According to r2SCAN, Co3 La8 Pt2 (C2/m) has a 5d orbital population per Pt atom (occupied states) of 8.9 and a Pt 5d-band center vs. EF (occupied states) of -3.46 eV.
At the r2SCAN+U level, Ba2 F6 Mn1 (I4/mmm) shows a mean net atomic charge of Ba from Bader analysis of 1.73 e, a mean net atomic charge of Mn from Bader analysis of 1.62 e and a mean net atomic charge of F from Bader analysis of -0.85 e.
At the r2SCAN level, Al3 Ho1 O8 Pb2 (Pn-3m) shows a mean net atomic charge of Pb from Bader analysis of 1.35 e, a mean net atomic charge of Ho from Bader analysis of 2.26 e, a mean net atomic charge of Al from Bader analysis of 2.57 e and a mean net atomic charge of O from Bader analysis of -1.58 e.
According to r2SCAN, Cu1 O6 Te1 Zn2 (P2_1/c) has an average electron effective mass of 11.00 m₀.
At the r2SCAN+U level, Fe2 O9 Sr4 Tl1 (Fmm2) shows a formation energy of -2.32 eV atom⁻¹.
At the r2SCAN level, Zr2NbMoC4 (R3m) shows a compression modulus of 277 GPa.
According to r2SCAN, Ag1 Cr1 S4 Ti1 (I2_12_12_1) has a hole effective mass along [100] of 0.22 m₀, a c-axis hole effective mass of 0.51 m₀ and a hole effective mass along the b axis of 1.6 m₀.
According to r2SCAN, YbAgSb (Pnma) has a mean imaginary part of the interband dielectric function from 800 to 2500 nm of 11.
At the r2SCAN level, Ga3 Ir1 Y3 (C2/m) shows an interband part of Im ε(ω) at a photon energy of 3 eV of 11 and an interband part of Im ε(ω) at a photon energy of 5 eV of 8.7.
At the r2SCAN+rVV10 level, RbK2OI (P4/mmm) shows a magnitude of the K quadrupole coupling constant of 13.1 MHz, a K NQR frequency ν_NQR (highest line) of 6.56 MHz, a principal component of the electric field gradient at the oxygen site of -1.00 ×10²¹ V/m², a (Vxx − Vyy)/Vzz at the O site of 0.00, a magnitude of the O quadrupole coupling constant of 0.619 MHz and an O NQR frequency ν_NQR (highest line) of 0.186 MHz.
At the r2SCAN level, Cu2 Ir1 Sc3 (P-3m1) shows a lightness (L*) of 71, an a* (CIELAB colour) of -1, a colour coordinate b* of 11 and a chroma C* of 11.
At the r2SCAN level, Al2 Bi1 Sr6 (Immm) shows a net magnetization of 0.034 T and an electron spin polarisation at εF of 31 %.
According to r2SCAN+rVV10, Ba4GeBr3 (P2/c) has an unscreened plasma frequency of 2.52 eV, a Fermi-surface rms average of vF of 5.14 ×10⁵ m/s, a ρ0λ product of 40.7 ×10⁻¹⁶ Ω m², a lowest Drude plasma frequency of 2.33 eV, an ωp,max of 2.72 eV and a best-axis ρλ of 35.1 ×10⁻¹⁶ Ω m².
According to r2SCAN+rVV10 shifted to the HSE06 gap, In2 S1 Se2 (C2/m) has a computed offset of the absorption onset above the band gap of 0.21 eV, a direct optical absorption onset E_onset at 10 μm⁻¹ of 2.83 eV, an α_direct at λ = 589 nm of 0.00 per μm and an ideal PCE at 0.5 μm absorber thickness (direct transitions only) of 16.3 %.
At the r2SCAN level, Cu1 Li2 Na1 S2 (Ibam) shows a mean atomic volume of 17.9 A^3/atom.
According to r2SCAN, Mg3Au2Al (Ibam) has an unscreened plasma frequency of 5.24 eV, a Fermi-surface rms average of vF of 7.85 ×10⁵ m/s, a ρ0λ product of 15.1 ×10⁻¹⁶ Ω m², a lowest Drude plasma frequency of 5.02 eV, an ωp,max of 5.48 eV and a best-axis ρλ of 13.7 ×10⁻¹⁶ Ω m².